First-principles data

Within HSE06 on r2SCAN geometries, an O atom (bonded to 4 Zn; 3.00 Å from the defect) at an O vacancy (charge 0; the missing O was bonded to 2 In, 1 Ga and 1 Zn; nearest metals In at 1.9 Å, Zn at 2.0 Å, Ga at 2.0 Å, In at 2.1 Å and Zn at 3.3 Å) in amorphous InGaZnO4 (remark: such values missed their lab check; a learned potential made the glass) is found to have a ¹⁷O NMR quadrupolar coupling parameter C_Q of 2.54 MHz.